Simulation summary

wurtzite AlN with Be on 25% of the cation sites and Si on 25% of the cation sites, stress-free, one quasi-random Al24Be12Si12N48 cell
functional: r2SCAN+rVV10
static dielectric constant perpendicular to c at fixed strain: 8.91
ε_33^S (static): 10.03

amorphous In-Ga-Zn oxide (In:Ga:Zn = 2:1:1), O atom (bonded to 3 In and 1 Zn at 1.98 to 2.31 Å), defect-free, quenched sample 7
functional: DFT-r2SCAN
remark: such values missed their lab check; a learned potential made the glass
¹⁷O quadrupole coupling constant (C_Q): -2.20 MHz
asymmetry η_Q of the quadrupole coupling tensor: 0.40

gas-phase ion-pair formation e⁻ + TaEtCl → TaCl⁻ + C2H5⁺ + e⁻
functional: CCSD(T)//ωB97X-D3(BJ)
remark: not checked against measurements; a ground state's spin is unsure; spin-contaminated
thermochemical threshold at 0 K: 10.08 eV

single O2 molecule in an interstitial position in amorphous 1:1 In-Zn oxide, site: beside a void, form at q = 0: triplet O2, metal bonds: none on either O, E_C − E_F = 0 eV, reference: O2(g)
functional: HSE06 (relaxed in HSE06)
remark: a learned potential made the glass; not checked against measurements, and a related check on crystals missed; without dispersion; one site in one model
formation energy at charge 0: 0.95 eV
formation energy at charge -1: 0.45 eV
formation energy at charge -2: 0.45 eV